* chromium nitride Cr3N2 in R-3c, (0001) surface, 9.4-Å-thick slab: DFT-LDA electronic density of states near the Fermi level (within about 0.2 eV) 0.894 states/eV per atom
* CoBiAsO5 in P-1, Sn substituting for Bi, 1 in 4: r²SCAN net spin magnetization integrated over the cell 13 μ_B, largest local magnetic moment (spin contribution) 2.732 μ_B
* yttrium scandium indium nitride Y3Sc2InN6 in C2/m, (100) surface, 15.0-Å-thick slab: DFT-LDA CBM depth below vacuum 3.3 eV
* Pb4S3Se in P2/m, neutral S vacancy (site 2 of 3), 32-atom cell, from the pure elements: rVV10 defect formation energy 2.5 eV